First-principles data

| crystal | space group | case | functional | maximum PF/τ at room temperature [×10¹⁰ W/(m K² s)] | maximum PF/τ at 600 K [×10¹⁰ W/(m K² s)] | maximum PF/τ at 900 K [×10¹⁰ W/(m K² s)] |
|---|---|---|---|---|---|---|
| LaGaO3 | I4/mcm | electrons | HSE06 + spin-orbit coupling | 3.3 | 8.8 | 19 |